Simulation summary

[DFT (r2SCAN)] LaPdGeSi in Cmcm: Pd–Si nearest-neighbor distance = 2.44 Å, Pd–Ge nearest-neighbor distance = 2.52 Å, La–Si nearest-neighbor distance = 3.28 Å
[DFT (r2SCAN)] Ni4Sc3Zn2 in C2/m, #12: elastic stiffness constant C44 = 54.2 GPa, elastic stiffness constant C55 = 21.9 GPa, elastic stiffness constant C66 = 39.2 GPa, elastic stiffness constant C15 = -3.4 GPa, elastic stiffness constant C25 = 12.0 GPa, elastic stiffness constant C35 = -3.2 GPa